Task: estimate the PET-OMat-S (machine-learned potential) result for a neutral In antisite on the Pt site (site 5 of 5) in tetragonal FeIn3Pt12 in P4/mmm, No. 123 (supercell size: 32 atoms, reference: pure elements).
Answer: formation energy -0.31 eV

Task: estimate the EAM (force field) result for monoclinic AlMo6Ti2 in C2/m, No. 12 (remark: without LO-TO splitting).
Answer: highest zone-center phonon frequency 319 cm⁻¹

Task: estimate the HISS+SOC result for a (010) slab of monoclinic Bi2IInS4 in C2/m, No. 12 (3.9 Å thick).
Answer: electron affinity 4.35 eV

Task: estimate the r2SCAN+D3(BJ)-ATM result for Sr substituting for Bi (6-fold site) in pilsenite (Bi4Te3) in R-3m (1 in 16).
Answer: substitution energy -3.14 eV

Q: What does optB88-vdW give for a Sn dopant on an Al site in orthorhombic AlC2Nb4 in Cmcm, No. 63 (substitution level 1/4) (remark: doubtful: it includes the strain energy of another functional's geometry)?
A: The substitution energy is 1.40 eV.

Task: estimate the PET-OMAD-S (machine-learned potential) result for the (10-10) surface of Y3PtZn2 in P-3m1 (8.5 Å film).
Answer: surface energy 1.12 J/m²

Q: What does r2SCAN give for a Pb dopant on a Pt site in tetragonal CaO4Pt2 in P42/mmc, No. 131 (substitution level 1/8)?
A: The density of states within about 0.4 eV of the Fermi level is 0.629 states/eV per atom.

Q: What does r2SCAN give for a (100) slab of tetragonal CdSeTe2Zn2 in I-4m2, No. 119 (4.3 Å thick)?
A: The surface energy is 0.25 J/m².

Task: estimate the LDA result for monoclinic PtS8Se2Sn4 in Cm, No. 8.
Answer: calculated widest gap near the Fermi level 1.056 eV and calculated gap between filled and empty levels 1.056 eV

Q: What does r2SCAN give for a (11-20) slab of rhombohedral AcSe2Tl in R-3m, No. 166 (9.0 Å thick)?
A: The surface energy is 0.58 J/m².

Q: What does PBEsol give for a (110) slab of cubic GaMnNiRh in F-43m, No. 216 (6.2 Å thick)?
A: The work function is 4.72 eV.

Q: What does HSE06 give for orthorhombic Al3Ga3Mn2 in C222, No. 21 (remark: doubtful)?
A: The volume is 16.1 Å³ per atom.

Task: estimate the r2SCAN result for C substituting for N (site 1 of 2) in CaSiN2 in Pna21 (1 in 16).
Answer: substitution energy 4.07 eV

Task: estimate the rev-vdW-DF2 result for scheelite LuNbO4 in I41/a.
Answer: calculated smallest direct gap 3.874 eV

Q: What does r2SCAN give for a (10-11) slab of rhombohedral In2NbSe6Ta2 in R32, No. 155 (5.1 Å thick)?
A: The surface energy is 0.73 J/m².

Q: What does WC give for a S dopant on a Se site in a sheet of GaSe (gallium selenide) (substitution level 1/18)?
A: The electron affinity is 3.69 eV.

Task: estimate the PET-OMAD-S (machine-learned potential) result for monoclinic AsBa2NZn in P21/m, No. 11.
Answer: formation energy -0.78 eV per atom

Task: estimate the PBEsol result for the (100) surface of Co2Cu5 in Immm (3.7 Å film).
Answer: density of states within about 0.2 eV of the Fermi level 0.916 states/eV per atom and largest spin moment on one atom 1.830 μB

Q: What does HSE06 give for a (11-20) slab of rhombohedral CrLiSe2 in R-3m, No. 166 (11.0 Å thick)?
A: The net magnetic moment is 0.75 μB per atom.

Task: estimate the r2SCAN result for a (100) slab of tetragonal CaGe2Rh2 in I4/mmm, No. 139 (6.2 Å thick).
Answer: density of states within about 0.2 eV of the Fermi level 0.562 states/eV per atom

Task: estimate the HSE06 result for a neutral Ge vacancy (site 2 of 4) in trigonal Ge8Si7Sn in P3m1, No. 156 (supercell size: 32 atoms, reference: pure elements) (remark: doubtful: it includes the strain energy of another functional's geometry).
Answer: formation energy 3.94 eV

Q: What does r2SCAN+D3(BJ)-ATM give for a (100) slab of tetragonal P3Pd2Pt2Sr2 in I-4m2, No. 119 (6.3 Å thick)?
A: The work function is 3.97 eV.

Q: What does HSE06 give for a Cl dopant on a Br site in trigonal Br6Cs2IrLi in P-3m1, No. 164 (substitution level 1/18)?
A: The substitution energy is -0.30 eV.

Task: estimate the rev-vdW-DF2 result for a neutral Rh vacancy (site 3 of 3) in tetragonal InLa2Rh4Sn3 in P-4m2, No. 115 (30-atom host supercell).
Answer: density of states within about 0.4 eV of the Fermi level 0.723 states/eV per atom